ωB97M-V/SMD//B3LYP-D4 gives the aqueous reaction of H3PO4 with B(OH)F-OSi(OH)3 (a model cluster for borosilicate glass) that breaks the B–O bond (3 extra explicit H2O, [etchant] = 1 M, associative pathway) (remark: this method missed its lab check) a G(reactant complex) − G(separated reactants) at 25 °C of 13.9 kJ/mol and a G_rel of intermediate 2 (adduct, 25 °C, reference: reactants at infinite separation) of 22.8 kJ/mol. LC-ωPBE-D3(BJ)/SMD//B3LYP-D4 gives the cleavage of the Si–N bond in the silicon nitride model cluster Si(NH2)2(OH)-N(SiH3)2 by aqueous OH⁻ in the presence of N(CH3)4⁺ (3 additional explicit water molecules, 1 M preassociated etchant, associative pathway) (remark: this method missed its lab check) a G(reactant complex) − G(separated reactants) at 25 °C of -8.0 kJ/mol, a ΔG at 25 °C from the separated reactants to the first transition state (Si–O bond formation with hydrogen transfer) of 51.3 kJ/mol, a Gibbs energy of the addition intermediate at 25 °C measured from the isolated reactants of 21.4 kJ/mol, a Gibbs free energy ΔG at 25 °C of the second transition state, in which the Si–N bond breaks and H is transferred, referenced to infinitely separated reactants of 59.4 kJ/mol and a product-complex free energy at 25 °C, referenced to the free reactants of -25.5 kJ/mol. PBE0-D3(BJ)/SMD//B3LYP-D4 gives the aqueous-phase reaction of Ge(OH)3-OH with HF and H3O⁺ that breaks the Ge–O bond (3 additional explicit water molecules, 1 M preassociated etchant, associative pathway) (remark: this method missed its lab check) a G(reactant complex) − G(separated reactants) at 25 °C of 15.3 kJ/mol, a G_rel of the 1st TS (Ge–F formation with 2-fold H transfer, 25 °C, separated reactants as reference) of 35.8 kJ/mol, a Gibbs energy of the addition intermediate at 25 °C measured from the isolated reactants of 4.6 kJ/mol, a Gibbs energy at 25 °C of the second transition state, where the germanium–oxygen bond breaks, referenced to infinitely separated reactants of 22.5 kJ/mol and a product-complex free energy at 25 °C, referenced to the free reactants of 5.3 kJ/mol. r2SCAN-D4/SMD//B3LYP-D4 predicts that the reaction of the GeO2 model cluster Ge(OH)3-OGe(OH)3 with HF2⁻ and NH4⁺ in water that breaks the Ge–O bond (3 additional explicit water molecules, 1 M preassociated etchant, associative pathway) (remark: this method missed its lab check) has a G(reactant complex) − G(separated reactants) at 25 °C of -7.6 kJ/mol. ωB97M-V/C-PCM//B3LYP-D4 predicts that the aqueous cleavage of the Hf-N bond of HfF3-NH2 (a cluster model of the oxidised surface of a nitride of Hf) by HCl (3 further explicit waters, etchant at 1 mol/L, its parts already together, a path on which the metal first binds the new group) (remark: this method missed its lab check; includes the metal's uptake of water; the metal may hold too few waters) has a G(reactant complex) − G(separated reactants) at 25 °C of -209.8 kJ/mol, an activation free energy from the separated reactants to the first transition state (Hf–Cl bond formation) at 25 °C of -192.5 kJ/mol, a Gibbs free energy change from the separated reactants to the bond-intact intermediate bearing a new non-water ligand on the metal center at 25 °C of -215.6 kJ/mol, a Gibbs free energy ΔG at 25 °C of the second transition state, in which the Hf–N bond breaks and H is transferred, referenced to infinitely separated reactants of -176.5 kJ/mol and a product-complex free energy at 25 °C, referenced to the free reactants of -232.9 kJ/mol. ωB97M-V/C-PCM//B3LYP-D4 gives the aqueous reaction of water with the SiO2 model cluster Si(OH)F2-OSiH3 that breaks the Si–O bond (in neat water with 2 additional explicit waters, associative route) (remark: this method missed its lab check) a G(reactant complex) − G(separated reactants) at 25 °C of 13.2 kJ/mol, a ΔG at 25 °C from the separated reactants to the first transition state (Si–O bond formation with hydrogen transfer) of 55.4 kJ/mol, a Gibbs free energy of the first intermediate (adduct) relative to the separated reactants at 25 °C of 45.9 kJ/mol, a Gibbs energy ΔG of transition state 2 (transfer of hydrogen) relative to the infinitely separated reactants at 25 °C of 46.1 kJ/mol, a G_rel of intermediate 2 (adduct, 25 °C, reference: reactants at infinite separation) of 38.8 kJ/mol and a ΔG(TS3, Si–O cleavage) vs. separated reactants at 25 °C of 42.0 kJ/mol. PBE0-D3(BJ)/SMD//B3LYP-D4 gives the aqueous cleavage of the Ge-Ge bond of Ge(GeH3)(OH)F-GeH3 (a cluster model of germanium) by water (3 further explicit waters, in pure water, associative path) (remark: this method missed its lab check) a G(reactant complex) − G(separated reactants) at 25 °C of 11.2 kJ/mol, a Gibbs free energy of the first intermediate (adduct) relative to the separated reactants at 25 °C of 68.3 kJ/mol, a ΔG(separated reactants → TS2) for Ge–Ge bond cleavage at 25 °C of 133.1 kJ/mol, a ΔG of the second intermediate vs. separated reactants (bond broken, new group bound to the center, 25 °C) of 127.5 kJ/mol and a product-complex free energy at 25 °C, referenced to the free reactants of 20.0 kJ/mol. ωB97M-V/SMD//B3LYP-D4 gives the aqueous cleavage of the Sc-O bond of Sc(OH)2(H2O)-OSi(OH)3 (a cluster model of a silicate of Sc) by HCl (3 further explicit waters, etchant at 1 mol/L, its parts already together, a path on which the metal first binds the new group) (remark: this method missed its lab check; includes the metal's uptake of water; the metal may hold too few waters; forms with a further bridge, which can be much lower, were left out) a G(reactant complex) − G(separated reactants) at 25 °C of -104.6 kJ/mol, an activation free energy from the separated reactants to the first transition state (Sc–Cl bond formation) at 25 °C of -74.1 kJ/mol, a Gibbs free energy at 25 °C of intermediate Int1 (after the metal binds a new ligand other than water, before bond cleavage) referenced to the infinitely separated reactants of -97.0 kJ/mol, a free energy of the second transition state (2 hydrogen transfers) with respect to the isolated reactants at 25 °C of -57.4 kJ/mol, a ΔG of the second intermediate vs. separated reactants (bond intact, new ligand other than H2O on the metal, 25 °C) of -72.5 kJ/mol and a ΔG(TS3, Sc–O cleavage) vs. separated reactants at 25 °C of -44.9 kJ/mol. r2SCAN-D4/SMD//B3LYP-D4 gives the aqueous reaction of water with the Ta2O5 model cluster TaO(OH)2-OTaO(OH)2 that breaks the Ta–O bond (+2 explicit H2O, pure H2O, hydrolysis) (remark: this method missed its lab check; includes the metal's uptake of water; the metal may hold too few waters; forms with a further bridge, which can be much lower, were left out) a G(reactant complex) − G(separated reactants) at 25 °C of -71.1 kJ/mol and a product-complex free energy at 25 °C, referenced to the free reactants of -20.4 kJ/mol. ωB97M-V/SMD//B3LYP-D4 predicts that the aqueous oxidation of the Si-Si bond of Si(NH2)3-SiH3 (a cluster model of silicon-rich nitride) by H2O2 (stepwise oxidation mechanism, 3 additional explicit waters, etchant concentration 1 mol/L) (remark: this method missed its lab check) has a G(reactant complex) − G(separated reactants) at 25 °C of 15.0 kJ/mol, an activation free energy from the separated reactants to the first transition state (Si–O bond formation) at 25 °C of 48.1 kJ/mol, a Gibbs energy of the addition intermediate at 25 °C measured from the isolated reactants of -9.4 kJ/mol, a G_rel of TS2 (Si–O formation, Si–Si and O–O scission, 25 °C, zero at isolated reactants) of 36.8 kJ/mol and a product-complex free energy at 25 °C, referenced to the free reactants of -579.4 kJ/mol. r2SCAN-D4/SMD//B3LYP-D4 predicts that H3PO4 attack on a Ge(OH)3-OSiH3 cluster representing oxidized SiGe with Ge–O bond rupture in aqueous medium (6 extra explicit H2O, [etchant] = 1 M, associative pathway) (remark: this method missed its lab check) has a G(reactant complex) − G(separated reactants) at 25 °C of 14.1 kJ/mol, an activation free energy from the separated reactants to the first transition state (Ge–O bond formation) at 25 °C of 40.1 kJ/mol, a Gibbs free energy of the first intermediate (adduct) relative to the separated reactants at 25 °C of 16.0 kJ/mol, a Gibbs energy ΔG of transition state 2 (transfer of hydrogen) relative to the infinitely separated reactants at 25 °C of 29.3 kJ/mol, a G_rel of intermediate 2 (adduct, 25 °C, reference: reactants at infinite separation) of 31.9 kJ/mol and a ΔG(TS3, Ge–O cleavage) vs. separated reactants at 25 °C of 43.4 kJ/mol. r2SCAN-D4/SMD//B3LYP-D4 gives F⁻-induced Si–N bond scission in SiF3-NHSi(NH2)3 (a cluster representing silicon nitride) in water (3 extra explicit H2O, [etchant] = 1 M, associative pathway) (remark: this method missed its lab check) a G(reactant complex) − G(separated reactants) at 25 °C of 16.0 kJ/mol, an activation free energy from the separated reactants to the first transition state (Si–F bond formation) at 25 °C of 35.2 kJ/mol, a Gibbs free energy of the first intermediate (adduct) relative to the separated reactants at 25 °C of -26.6 kJ/mol, a G(TS2) − ΣG(isolated reactants) for the Si–O bond-forming step at 25 °C of 11.9 kJ/mol, a G_rel of intermediate 2 (adduct, 25 °C, reference: reactants at infinite separation) of 5.0 kJ/mol and a Gibbs free energy of TS3 (H transfer) relative to the separated reactants at 25 °C of 1.6 kJ/mol.